DFT results

Task: estimate the r2SCAN+rVV10 on rev-vdW-DF2 geometries result for an ordered monolayer of the carboxylic acid C9H18O2 (R-COOH → RCOO* + ½ H2, R = octyl) on clean Ir(111) (3.93 molecules per square nanometre, with 1 in the computational cell) (remark: not checked against measurements).
Answer: work function of the bare surface 5.64 eV

Task: estimate the optB88-vdW on rev-vdW-DF2 geometries result for an ordered monolayer of the phosphonic acid C4H11O3P (R-PO(OH)2 → RPO3* + H2, R = butyl) on clean Al(111) (3.63 molecules per square nanometre, with 1 in the computational cell) (remark: not checked against measurements; noisy by about 0.05 eV).
Answer: work function of the bare surface 4.22 eV